Simulation summary

## In-Ga-Zn oxide (amorphous, 2:1:2 metal atomic ratio), O atom (bonded to 1 In, 1 Ga and 2 Zn; 2.94 Å from the defect) at an O vacancy (charge 0; the missing O was bonded to 2 In, 1 Ga and 1 Zn; nearest metals Zn at 1.5 Å, In at 1.9 Å, Ga at 2.5 Å, In at 2.6 Å and Zn at 3.1 Å)
HSE06 on r2SCAN geometries results
remark: such values missed their lab check; a learned potential made the glass
¹⁷O QCC (C_Q): -1.57 MHz